HSE06 predicts that Ta4NiCo [I422] (+1% uniaxial deformation along [001]) has a softest optical mode frequency at q = 0 (negative if unstable) of -39.05 cm⁻¹.
MACE-MPA-0 (machine-learned potential) gives Nb2Pd3 [Immm] (+3% uniaxial strain along [010], other dimensions held) a softest optical mode frequency at q = 0 (negative if unstable) of 55.00 cm⁻¹.
PET-OMAD-S (machine-learned potential) gives Zr2VB4 [Immm] (biaxial ε_∥ = +1.2%, (001) plane) a softest optical mode frequency at q = 0 (negative if unstable) of 172.3 cm⁻¹.
PET-MAD-S 1.6 (machine-learned potential) gives FrNbN2 [Fd-3m] a softest optical mode frequency at q = 0 (negative if unstable) of -180.0 cm⁻¹.
PBEsol predicts that chalcopyrite CuAlSe2 (biaxial ε_∥ = -1%, (100) plane) has a softest optical mode frequency at q = 0 (negative if unstable) of 59.08 cm⁻¹.
PBEsol predicts that Mg5SSe4 [I4/mmm] (biaxial ε_∥ = +1.5%, (001) plane) has a softest optical mode frequency at q = 0 (negative if unstable) of 63.63 cm⁻¹, an ε_∞ (isotropic average) of 6.413, a n_∞ (orientational average) of 2.532 and an optical anisotropy Δn (n_e − n_o) of -0.023.
r2SCAN gives Zn3Hg3Se5Te [P3m1] a softest optical mode frequency at q = 0 (negative if unstable) of 15.94 cm⁻¹.
PET-OMAD-S+D3(BJ) (machine-learned potential) predicts that CsKTe [P4/nmm] has a softest optical mode frequency at q = 0 (negative if unstable) of 37.60 cm⁻¹.
r2SCAN gives MgHgO2 [R-3m] (+2% uniaxial deformation along [1-100]) a softest optical mode frequency at q = 0 (negative if unstable) of 129.0 cm⁻¹.
PBEsol gives GaAlWO6 [P-31c] (fixed InAlWO6 cell) a softest optical mode frequency at q = 0 (negative if unstable) of -74.87 cm⁻¹, an ε_∞ (isotropic average) of 5.465, a n_∞ (orientational average) of 2.338 and an optical anisotropy Δn (n_e − n_o) of -0.132.
PBEsol predicts that Zn4SbPN6 [Cm] has a softest optical mode frequency at q = 0 (negative if unstable) of 115.3 cm⁻¹, an ε_∞ (isotropic average) of 6.534 and a n_∞ (orientational average) of 2.556.
r2SCAN predicts that SrNiSeO6 [P312] (under 4 GPa) has a softest optical mode frequency at q = 0 (negative if unstable) of 137.4 cm⁻¹, an ε_∞ (isotropic average) of 5.004 and a n_∞ (orientational average) of 2.237.